Calculated properties

SrCaZr2O6 (I-42m)
functional: PBE0@PBE
calculated energy band gap: 6.4 eV

BaSi4O9 (C2)
functional: HISS
calculated energy band gap: 7.1 eV

TiTa2VC3 (R3m)
functional: AM05
calculated energy band gap: 0.0 eV

Zr2PtNi (Amm2)
functional: LDA
calculated energy band gap: 0.0 eV

Mg3LiHg2 (P4/mmm)
functional: MN12-SX
calculated energy band gap: 0.0 eV

MoIrCo (P21/m)
functional: r²SCAN
calculated energy band gap: 0.0 eV

CoNiP (P4/nmm), +3% biaxial strain in the (100) plane
functional: SCAN
calculated energy band gap: 0.0 eV

Ag5Pt4Ni (Pmmm)
functional: HSE06
calculated energy band gap: 0.0 eV

Sr8SnPbO12 (R-3)
functional: AM05
calculated energy band gap: 2.4 eV

Hf3Te2 (I4/mmm)
functional: LDA
calculated energy band gap: 0.0 eV

Zn3STe2 (C222)
functional: mTASK
calculated energy band gap: 1.5 eV

Rb2NiF5 (P4/mmm), ferromagnetic (100) sheets with alternating magnetization
functional: HSE06
calculated energy band gap: 2.8 eV

33R-SiC (R3m), +1.2% biaxial strain in the (10-10) plane
functional: r²SCAN
calculated energy band gap: 2.2 eV
measured: unstrained SiC (33R, R3m): band gap 3.0 eV

TaRhCoZn (I-4m2)
functional: BEEF-vdW
calculated energy band gap: 0.0 eV

Ta6FeC3S6 (C2/m)
functional: LDA
calculated energy band gap: 0.0 eV

La2Pt2SiGe3 (Amm2), uniaxial [001] strain of +1.5%
functional: OFR2
calculated energy band gap: 0.0 eV

LiZrPdAl (P4/nmm)
functional: LDA
calculated energy band gap: 0.0 eV

C9Fe3O9Te2 (P-1), P = 1.5 GPa
functional: HSE06
calculated energy band gap: 2.5 eV

Ta12RhAuSb2 (Pmm2), +0.8% equibiaxial strain in (001)
functional: PBEsol
calculated energy band gap: 0.0 eV

WCr10 (C2/m)
functional: HSEsol
calculated energy band gap: 0.0 eV

WMoO6 (P3m1), P3m1 ordering, 33% unlike pairs
functional: DD-RSH-CAM
calculated energy band gap: 3.8 eV

HfZrFe4 (P-3m1), on the lattice of HfTiFe4
functional: SCAN+rVV10
calculated energy band gap: 0.0 eV

CsTlCu2Cl4 (I222)
functional: DD-RSH-CAM
calculated energy band gap: 6.0 eV

Mo5Co (Cmmm)
functional: PBEsol+DMFT
calculated energy band gap: 0.0 eV

Ca4Pd3Zn (Pmm2)
functional: HSE06
calculated energy band gap: 0.0 eV

Cs3Na6SbAs2O12 (I222)
functional: r²SCANh
calculated energy band gap: 4.4 eV

BiVCl6 (R-3)
functional: BEEF-vdW
calculated energy band gap: 0.2 eV

TaPd6Zn (P4/mmm)
functional: r²SCAN
calculated energy band gap: 0.0 eV

Ca2LaInSi (I4mm), -1.5% biaxial strain in the (001) plane
functional: PBEsol
calculated energy band gap: 0.0 eV

C3Si (Pmma)
functional: PBEsol
calculated energy band gap: 0.2 eV

TiSnPtSe6 (P312), P = 8 GPa
functional: HSE06
calculated energy band gap: 0.0 eV

PbTaO3 (Pm-3m)
functional: HSE06
calculated energy band gap: 0.0 eV